DFT results

Compound  Symmetry  System  Method  Result
ScNi<sub>2</sub>Al<sub>2</sub>  P4/nmm  Lu<sub>Sc</sub>, substitution level 1/8  r2SCAN  energy of substitution -0.18 eV
SrNi<sub>3</sub>Si<sub>2</sub>  P6<sub>3</sub>/mmc  neutral Ni<sub>Si</sub>, 36 atoms/cell  HSE12s  D(E) averaged from about 0.4 eV below to about 0.4 eV above E<sub>F</sub> 0.369 states/eV per atom